Simulation summary

When the (111) facet of TiO(SeO4) in P4/n is calculated with r²SCAN+U+rVV10, the surface energy γ is 0.7 J/m². We ran r²SCAN+rVV10 on the (31-1) facet of LiGdHg7Zn7Se8S8 in Cm and found that its surface energy γ is 0.5 J/m². When RbKCuP in P21/m is calculated with r²SCAN+rVV10, the K0 is 26 GPa. When the (100) surface of CdIn2O2Br4 in P21/c is calculated with r²SCAN+rVV10, the surface energy γ is 0.1 J/m².